| compound | space group | theory | result |
|---|---|---|---|
| cesium gadolinium manganese sulfide (CsGdMnS3) | Cmcm, no. 63 | r2SCAN+rVV10 | zz component of the Cs electric-field-gradient tensor in its principal axis system 6.47 ×10²¹ V/m²; EFG asymmetry (Cs) 0.33; Cs quadrupolar coupling constant C_Q (absolute value) 0.536 MHz; highest pure quadrupole resonance frequency of cesium 0.114 MHz; zz component of the Gd electric-field-gradient tensor in its principal axis system 8.09 ×10²¹ V/m²; EFG asymmetry (Gd) 0.53 |
| intermetallic RbAu2Tl2 | C2/m, no. 12 | r²SCAN | zz component of the Rb electric-field-gradient tensor in its principal axis system -4.71 ×10²¹ V/m²; EFG asymmetry (Rb) 0.48; Rb quadrupolar coupling constant C_Q (absolute value) 15.2 MHz; highest pure quadrupole resonance frequency of rubidium 7.89 MHz; zz component of the Tl electric-field-gradient tensor in its principal axis system -9.54 ×10²¹ V/m²; EFG asymmetry (Tl) 0.23 |